Within LDA, tetragonal AlGaLa2O6 (space group P4/mmm) (remark: doubtful) is found to have a hole effective mass (harmonic mean over directions) of 0.890 m_0.
Within PBE+D3(BJ), In4Ga4P5As3 (space group Cm) (-0.8% uniaxial strain along [010]) is found to have a hole effective mass (harmonic mean over directions) of 0.103 m_0, a total energy per atom referenced to zero strain of 0.480 meV/atom and a uniaxial tensile stress (negative in compression) of -0.800 GPa.
Within PBEsol, tetragonal ordered Mg0.6Cd0.4O (space group I4/mmm) (+2.4% biaxial strain in (100), no Poisson relaxation) (remark: doubtful) is found to have a hole effective mass (harmonic mean over directions) of 0.685 m_0.
Within WC, orthorhombic Hf2MgO5 (space group Cmcm) (uniaxial strain ε = +2.25% along [001]) (remark: doubtful) is found to have a hole effective mass (harmonic mean over directions) of 1.092 m_0.
Within mBJ, cubic Ni2GeO4 (space group Fd-3m) ((001) biaxial strain, ε = +1.5%) is found to have a hole effective mass (harmonic mean over directions) of 1.792 m_0 and a maximum local spin moment of 1.783 μ_B. In the lab, unstrained Ni2GeO4 (cubic, Fd-3m) shows an ordered moment of 2.2 μB (for Ni, 4.2 K).
Within revPBE, monoclinic Ta2YLuO8 (space group P2) is found to have a hole effective mass (harmonic mean over directions) of 2.829 m_0.
Within GLLB-SC, tetragonal Ba2S3 (space group I4_1md) is found to have a hole effective mass (harmonic mean over directions) of 1.316 m_0.
ScCu2InO4 (space group P312) was studied in PBE, where its hole effective mass (harmonic mean over directions) equals 3.547 m_0.
Within r²SCAN+D4, cubic KCdF3 (space group Pm-3m) (remark: doubtful) is found to have a hole effective mass (harmonic mean over directions) of 1.012 m_0.
GdGaO3 (space group R3c) was studied in PBE+U, where its hole effective mass (harmonic mean over directions) equals 2.012 m_0 and its maximum local spin moment equals 6.844 μ_B.
tetragonal Na2HI (space group P4/mmm) (P = 1 GPa) was studied in PBE, where its hole effective mass (harmonic mean over directions) equals 0.809 m_0.
Within LAK, tetragonal ZrHfBa2O6 (space group P4/mmm) (remark: doubtful) is found to have a hole effective mass (harmonic mean over directions) of 1.283 m_0.